First-principles data

Crystal, Space group, System, Method, out-of-plane strain ε_⊥ for the (0001) orientation [%]
alpha-Si₃N₄, P31c, (0001) plane strained biaxially by +0.5%, PBE, -0.267
SnSi₂Ge₃, P3m1, (0001) plane strained biaxially by +1%, PBEsol, -0.411
SnSSe, P3m1, (0001) plane strained biaxially by -0.8%, PBE+D3(BJ), 0.634
ZrMn6Al3As3, P-6m2, +1.5% biaxial strain in the (0001) plane, PBEsol, -0.521
4H-SiC, -, (0001) plane strained biaxially by -2.4%, PBEsol, 0.518
GaAlN2, P3m1, +2% biaxial strain in the (0001) plane, PBEsol, -1.050
LaSb₅O₁₂, R3̄m, (0001) plane strained biaxially by +0.5%, PBEsol, -0.330
V2CO, R-3m, -4.5% biaxial strain in the (0001) plane, PBEsol, 3.793